r²SCAN gives a (100) slab of TaCuN2 (Pna21, orthorhombic) a surface energy of 1.33 J/m2. r²SCAN gives OsRe3Zr2 (R-3, rhombohedral) a formation energy of -0.41 eV/atom.